NbFeAs (F-43m)
functional: r2SCAN
4d orbital population per Nb atom (occupied states): 4.3
centre of gravity of the occupied Nb 4d states with respect to the top of the valence band: -2.46 eV
3d orbital population per Fe atom (occupied states): 7.1
centre of gravity of the occupied Fe 3d states with respect to the top of the valence band: -1.48 eV
4s orbital population per As atom (occupied states): 1.5
centre of gravity of the occupied As 4s states with respect to the top of the valence band: -11.94 eV

Ho2O3 (Ia-3)
functional: r2SCAN
B/G: 2.28
speed of longitudinal sound waves: 5.42 km/s
vt: 2.85 km/s
average sound speed v_avg: 3.19 km/s
Debye temperature: 389 K
minimum lattice thermal conductivity: 1.0 W/(m·K)
experimental value: longitudinal speed of sound 5.139 km/s (Mn2O3 type, polycrystal, 298 K, resonance), transverse speed of sound 2.793 km/s (Mn2O3 type, polycrystal, 298 K, resonance), Debye temperature 376.9 K (Mn2O3 type, polycrystal, 298 K, from elastic constants)

tetragonal CrNi14Cu (P4/mmm)
functional: r2SCAN
Cr 3d contribution to N(EF) in states per eV per Cr atom: 1.03
Ni 3d contribution to N(EF) in states per eV per Ni atom: 1.08
Cu 3d contribution to N(EF) in states per eV per Cu atom: 0.30

monoclinic C6H4KNO3 (P21/c)
functional: HSE06
theoretical minimum direct band gap: 2.69 eV
theoretical band-gap energy (incl. SOC): 2.63 eV

orthorhombic Rb3AuI2 (Immm)
functional: HSE06
theoretical minimum direct band gap: 3.98 eV
theoretical band-gap energy (incl. SOC): 3.91 eV
theoretical spin-orbit-corrected direct band-gap energy: 3.91 eV

Sr2GaBiP (P21/m)
functional: r2SCAN+rVV10
4s orbital population per Ga atom (occupied states): 1.3
EF-referenced center of mass of the occupied Ga 4s partial DOS: -6.96 eV
4p orbital population per Ga atom (occupied states): 2.4
6s orbital population per Bi atom (occupied states): 1.7
EF-referenced center of mass of the occupied Bi 6s partial DOS: -11.21 eV
6p orbital population per Bi atom (occupied states): 4.0

orthorhombic Mg2Ni2In (Immm)
functional: r2SCAN
shortest Ni–Ni bond length: 2.33 Å
shortest Ni–In bond length: 2.55 Å
shortest Mg–Ni bond length: 2.70 Å

trigonal CsMgUBr6 (P-31c)
functional: r2SCAN+U
5p orbital population per Cs atom (occupied states): 6.0
centre of gravity of the occupied Cs 5p states with respect to the top of the valence band: -8.78 eV
6d orbital population per U atom (occupied states): 1.7
5f orbital population per U atom (occupied states): 3.2
centre of gravity of the occupied U 5f states with respect to the top of the valence band: -0.05 eV
4p orbital population per Br atom (occupied states): 5.5

orthorhombic CsCuZnS2 (Cmme)
functional: r2SCAN+rVV10
magnitude of CQ(Cu): 59.9 MHz
highest pure quadrupole resonance frequency of copper: 30.4 MHz
electric field gradient Vzz at Zn: 1.13 ×10²¹ V/m²
asymmetry parameter of the electric field gradient at Zn: 0.65
magnitude of CQ(Zn): 3.34 MHz
highest pure quadrupole resonance frequency of zinc: 0.937 MHz

triclinic C13H10BrN3O2 (P-1)
functional: r2SCAN+rVV10
2p orbital population per C atom (occupied states): 2.7
centre of gravity of the occupied C 2p states with respect to the top of the valence band: -5.08 eV
1s orbital population per H atom (occupied states): 0.7
centre of gravity of the occupied H 1s states with respect to the top of the valence band: -5.45 eV
2p orbital population per O atom (occupied states): 4.5
centre of gravity of the occupied O 2p states with respect to the top of the valence band: -3.87 eV

monoclinic CsMn2InCl6 (C2/c)
functional: r2SCAN+U+rVV10
5p orbital population per In atom (occupied states): 0.9
3p orbital population per Cl atom (occupied states): 5.6
centre of gravity of the occupied Cl 3p states with respect to the top of the valence band: -3.01 eV

Cu2MgRh4S8 (R-3m)
functional: r2SCAN
splitting of the top two valence bands: 0.05 eV